First-principles data

1. Ru(CH3NC(CH3)NCH2) adsorbed on Ru/Si-terminated CsCl-type RuSi(110): rev-vdW-DF2 shortest interfacial Ru–Si bond, adsorbate Ru to surface Si 2.24 Å, nearest-neighbor distance from adsorbate Ru to surface Ru 2.61 Å, shortest interfacial N–Ru bond, adsorbate N to surface Ru 2.15 Å, intra-adsorbate Ru–C bond length 2.12 Å, intra-adsorbate Ru–N bond length 2.12 Å, d_max(C-N) within the adsorbate 1.47 Å
2. H2O adsorbed on bare rutile GeO2(110), coverage 0.93 per nm², intact: r2SCAN+rVV10 closest bonding distance of adsorbate O to surface Ge 2.01 Å, shortest H···acceptor distance in an O-H···O hydrogen bond from the adsorbate 1.62 Å, largest change in oxygen-hydrogen bond length on adsorption 0.068 Å
3. beta-gallium oxide, C replacing O, O site type: 3 × Ga at mean 1.91 Å, spin polarization 1 μB at q = +3 and 0 μB at q = +2, metastable minimum used for q = +3: r²SCAN (remark: it has rearranged away from the named sites; one charge is never the lowest (negative U); the host also self-traps holes; such energies were too low in their lab check) vertical photoionization energy for hole emission from charge state +3 2.16 eV
4. isolated neutral Al–Ru atom pair, ΔE = E_pair − ΣE_atom, lowest electronic state identified: scalar-relativistic Hartree-Fock (remark: not checked against measurements) potential energy of interaction with the atoms 0.2 Å apart 10443.2 eV, potential energy of interaction with the atoms 0.25 Å apart 6400.6 eV, potential energy of interaction with the atoms 0.3 Å apart 4187.6 eV, potential energy of interaction with the atoms 0.35 Å apart 2902.7 eV, potential energy of interaction with the atoms 0.4 Å apart 2091.8 eV, potential energy of interaction with the atoms 0.45 Å apart 1507.9 eV
5. aqueous cleavage of the Hf-O bond of Hf(OH)3-OY(OH)2(H2O) (a cluster model of doped or mixed HfO2) by HF2⁻, pathway with the entering group first bound to the metal, at 1 M etchant with 3 more explicit waters: ωB97M-V/C-PCM//B3LYP-D4 (remark: this method missed its lab check; rough, as its top isn't a saddle; the metal has fewer neighbors than in many solids, so may react far more easily than its film; the metal may hold too few waters; ωB97M-V's barriers on metals are below measured ones; forms with a further bridge, which can be much lower, were left out) Gibbs free energy of activation ΔG‡ at 25 °C for the greatest climb from the reactants or any previously reached minimum 65.2 kJ mol⁻¹, log10 of the reaction rate per bond in 1/s from the Eyring equation at 25 °C with 1 M etchant 1.4
6. splitting of chemisorbed SiICH3 into adsorbed SiCH3 and an iodine adatom on Si-terminated MoSi2(112) with the tetragonal structure: optB88-vdW//rev-vdW-DF2 (remark: the same calculation in rev-vdW-DF2 missed its lab check; the saddle is mainly another motion than the bond's breaking) Ea from the adsorbed reactant 0.14 eV
7. Al/Rh-terminated RhAl(110): Al(Me-amd)(C2H5)2* -> Al(C2H5)2* + Me-amd*, Me-amd: N,N'-dimethylacetamidinate: harmonic transition-state theory on RPBE//rev-vdW-DF2 (remark: only an estimate, as no saddle converged; the reactant is unbound in this method, so this means little) log10(k1/s⁻¹), forward step, T = 200 °C 11.8, log10(k1/s⁻¹), forward step, T = 300 °C 12.0, log10(k1/s⁻¹), forward step, T = 400 °C 12.1
8. corundum (alumina), native O interstitial, charge +1, C1 symmetry, local vibrational mode: the only one, mainly a stretch of O-O: r²SCAN mode kinetic energy fraction on the defect O 0.48, modal KE fraction (O neighbor, 1.36 Å from defect O) 0.46, tilt of the defect O atom's oscillation direction away from the c-axis 89 deg
9. 4H-silicon carbide (space group No. 186), C vacancy complexed with the C vacancy, 4H polytype, charge +1, spin 1/2, on the hexagonal site of C and the quasi-cubic site of C, about Cs symmetry, nucleus: Si with 2 C at 2.02 to 2.03 Å and 3 Si at 2.38 to 2.64 Å, 2.62 Å from the atom with the most spin: PBEsol on HSE06 geometries (remark: the isotropic part lacks core polarization) isotropic part of the ²⁹Si hyperfine tensor 40.8 MHz, anisotropic ²⁹Si hyperfine constant b (A∥ = a + 2b) -7.23 MHz
10. Cl_O defect in amorphous InGaZnO4 with a low mass density of 5.24 g cm⁻³, in place of an O atom that was bonded to Ga at 1.82 and 1.89 Å and Zn at 2.03 Å, Fermi level at the bottom of the conduction band, with 1/2 Cl2 and 1/2 O2 as references: HSE06 (remark: a learned potential made the glass; not checked against measurements; one site in one model) charged-state formation energy (q = +1) 1.25 eV, charged-state formation energy (q = -1) 1.79 eV
11. surface reaction CHNHC_ads → CHNC_ads + H_ads on single-crystal Ru(10-11): r2SCAN+rVV10//rev-vdW-DF2 (remark: not checked against measurements) ΔE of reaction with adsorbates at infinite separation -0.17 eV
12. AlH(N(CH3)3) on Pt(111): rev-vdW-DF2 (remark: this method missed its lab check; a pose with a barely broken bond is lower; some starts fell apart, so it may be short-lived) formation energy relative to Al(s), CH4(g), NH3(g) and H2(g) -0.69 eV
13. the gas-phase reaction GeCp2 + H2O → GeCp(OH) + CpH: transition-state theory on ωB97M(2)//PBE0-D3(BJ) (remark: not checked against measurements; the barrier from the reactants' complex may be much higher) log10 of the pseudo-first-order rate coefficient (s⁻¹) at 200 °C under 100 Pa of the co-reactant -4.7, log10 of the pseudo-first-order rate coefficient (s⁻¹) at 300 °C under 100 Pa of the co-reactant -3.5, log10 of the pseudo-first-order rate coefficient (s⁻¹) at 400 °C under 100 Pa of the co-reactant -2.7
14. quartz (silica) (space group No. 154), O vacancy, charge -1, spin 1/2, about C1 symmetry, nucleus: O with 2 Si at 1.60 to 1.70 Å, 3.8 Å from the atom with the most spin: PBEsol on HSE06 geometries (remark: a lower, rearranged state exists) ¹⁷O A_iso -64.2 MHz, axial component of the ¹⁷O hyperfine tensor, (A∥ − A_iso)/2 -11.8 MHz, ¹⁷O CQ -4.01 MHz, integrated spin magnetization in the atom's Voronoi volume 0.081 electrons
15. amorphous InGaZnO_x (In/Ga/Zn molar ratio 1/3/2), Ga atom (bonded to 4 O at 1.81 to 1.93 Å), pristine, quenched model 4: HSE06 on r2SCAN geometries (remark: such values missed their lab check; a learned potential made the glass; the sign means little, as η is near 1) ⁷¹Ga QCC (C_Q) 17.2 MHz
16. ZrO2 in the polar orthorhombic Pca2₁ phase with La on 6.25% of the cation sublattice, layered by filling adjacent cation planes ⊥ b in turn, and charge-compensating vacancies on 1.56% of O sites, stress-free conditions, Zr30La2O63 computational cell, 32 formula units reversing polarization by the lowest-barrier unconstrained path located: r2SCAN+rVV10 (remark: not checked against measurements) polarisation switching barrier 32.8 meV per formula unit
17. a free-standing (110) film of 8 cation layers cut from monoclinic (P21/c) HfO2, 2×1 cell, bare: one-shot HSE06 on r2SCAN+rVV10 orbitals and geometries (remark: not checked against measurements) specific surface energy (mean of both faces) 1.51 J m⁻², relative energy with the bulk monoclinic (P21/c) phase set to zero 447.7 meV per cation
18. beta-Si3N4 (0001) with 6.0 OH and 6.0 NH groups per nm², reaction O-[C4H12NSi]* + HfCl4 → O-HfCl3* + [C4H12NSi]Cl at a full inhibitor layer of bis(dimethylamino)dimethylsilane (bound by SiMe2(NMe2)2 + H* → SiC4H12N* + C2H7N; 2.0 per nm²), 10 Pa gas pressure, 1.50 nm² cell: transition-state theory on ωB97M-V//r2SCAN+rVV10 (remark: not checked against measurements; the slab has a lower form; with estimated vibrations) log10 of the net rate per site in s⁻¹ at 150 °C, ignoring competing reactions -17.1, log10 of the net rate per site in s⁻¹ at 250 °C, ignoring competing reactions -14.0, log10 of the net rate per site in s⁻¹ at 350 °C, ignoring competing reactions -11.9
19. Ge on S's site in free-standing monolayer 2H-MoS2: HSE06 favored charge state with the Fermi energy at the gap centre 0.00 e, maximum stable charge state 1 e, most negative stable charge state -1 e
20. Ir (iridium) (space group No. 225), freestanding (100) thin film (t = 1.16 nm), thickness: 6 atomic layers, top-side adsorbate: ordered H at 6.7 atoms/nm², temperature: 300 K, transport direction: [011], partitioning: atomic-sphere projection: r²SCAN fraction of the ballistic conductance carried by layer 6 from the top 19.7 %
21. HfO2 in the orthorhombic Pbcn structure with 6.25% In on the cation sublattice and 1.56% charge-compensating vacancies on the O sublattice, stress-free, Hf30In2O63 SQS supercell, one configuration: r²SCAN (remark: not checked against measurements) calculated bandgap energy (counting any defect levels) 3.70 eV
22. surface step TiCl4* + AlCl2* → AlCl3* + TiCl3* on the aluminum-terminated (110) face of Al3Ti: r2SCAN+rVV10//rev-vdW-DF2 (remark: this method puts whole depositions too far uphill; may include the slab's own magnetism) ΔE of reaction with adsorbates at infinite separation 0.08 eV
23. hydroxylated m-ZrO2(-111) at a bridging OH coverage of 4.5 nm⁻², O atom (bonded to H and C, and to Zr of the surface; donating an H bond to O) of intact adsorbed EtOH, adsorption density 0.75 nm⁻²: PBEsol ΔSCF on r2SCAN+rVV10 geometries (remark: its lab check passed, but had no case like this; a bond of the surface opens) BE(O 1s) relative to E_vac of the surface prior to adsorption (single-line experimental calibration) 537.24 eV, O 1s binding energy shift relative to the substrate peak 2.41 eV
24. the reaction Al(CH2CHCH2)(CH3)2* → Al(CH2CHCH2)(CH3)* + CH3* on Al/Ir-terminated IrAl(110): optB88-vdW//rev-vdW-DF2 (remark: this method puts whole depositions too far uphill) ΔE of reaction with adsorbates at infinite separation -0.17 eV
25. borosilicate glass with four B to 15 Si (modelled as Si30B8O72), reaction Si-O + H2O → Si-OH + H-O of one molecule with one Si-O bond, at one 1.63 Å bond picked as typical, with the attacked Si bonded to 4 O, and the leaving O to 2 Si at an angle of 124° to the bond, with the molecule beside it, before it reacts: r2SCAN+rVV10 (remark: the glass is a bond-switching model) net Bader charge of the silicon atom under attack 3.25 e, Bader charge on the leaving O atom -1.63 e, Bader effective charge of the O atom originating from the molecule -1.25 e, atoms-in-molecules (AIM) net charge of the transferred hydrogen 0.63 e
26. P42/nmc tetragonal Hf0.5Zr0.5O2, Y on 6.25% of cation sites, compensating O vacancies on 1.56% of O sites, in-plane lattice fixed to the polar phase's (001) plane at -1% biaxial strain, most stable orientation of this phase, one Hf15Zr15Y2O63 special quasirandom structure: PBEsol (remark: not checked against measurements) mean optical dielectric constant 5.30
27. Si:ZrO2 in the antipolar Pbca phase, 6.25 cation% Si, in-plane lattice fixed to the polar phase's (111) plane at -1% biaxial strain, most stable orientation of this phase, one Zr30Si2O64 special quasirandom structure: r2SCAN+rVV10 (remark: not checked against measurements) shortest lattice parameter of the pseudocubic cell 5.015 Å, middle pseudocubic lattice parameter 5.053 Å, largest of the three pseudocubic cell lengths 5.221 Å
28. the bcc Mo(110) / 12.5 C atoms per nm² / bcc Mo(110) junction, listed from the bottom up, close-packed rows parallel: r²SCAN (remark: this method missed its lab check; an idealized interface; the parted faces rebuild; a lower structure may exist) minimum work of separation 4.93 J m⁻²
29. amorphous In-Ga-Zn oxide (In:Ga:Zn = 2:1:1), 13 O atoms (those within 4 Å of the defect) at interstitial H (charge -1; as H on metal; nearest metals In at 1.8 Å, Ga at 2.4 Å, In at 2.6 Å, In at 3.2 Å and Zn at 3.4 Å): r²SCAN (remark: not checked against measurements; a learned potential made the glass; usually not the lowest form at this charge; includes a lasting rearrangement of the glass; without the cell's charged background, about 0.2 eV higher per unit of positive charge) mean O 1s binding energy shift in the initial-state approximation, relative to the same atoms without the defect 0.01 eV
30. H2O2 + GeF(OH)2(OSiH3) → GeF(OH)2(OOH) + SiH3(OH) (in water), 1 M in pure H2O, no dissociation, no explicit solvent waters: DLPNO-CCSD(T)/CBS//B3LYP-D4 plus ωB97M-V/SMD solvation (remark: checked against only a few measurements) ΔrG(25 °C) 23.1 kJ mol⁻¹
31. transition state for the gas-phase ligand-exchange reaction MoO2Cl2 + SiH(CH3)3 → MoH(O)2Cl + SiCl(CH3)3, via the spin-singlet route: ωB97X-D3(BJ) r(Mo–Cl) for the bond being broken 2.46 Å, MBO of the breaking Mo–Cl bond 0.64, r(Si–H) for the bond being broken 1.74 Å, MBO of the breaking Si–H bond 0.34, incipient Mo–H bond distance 1.76 Å, Mo–H Mayer bond order (forming bond) 0.53
32. the gas-phase reaction AsCl2(SMe) → AsCl2 + SMe: r2SCAN-D4//PBE0-D3(BJ) (remark: not checked against measurements) BDE_298 234.2 kJ mol⁻¹